Computed values

* HfC (Fm-3m), sheared along [11-2] on (111), cell otherwise free to relax: r²SCAN (remark: not checked against measurements; approximate; only a few wavevectors were tested) true stress at the first instability (by a soft phonon) 34.7 GPa, engineering shear strain at the first instability 17.5 %
* TiN (Fm-3m), sheared along [11-2] on (111), cell otherwise free to relax: r²SCAN (remark: not checked against measurements; approximate; only a few wavevectors were tested) true stress at the first instability (by a soft phonon) 32.3 GPa, engineering shear strain at the first instability 16.3 %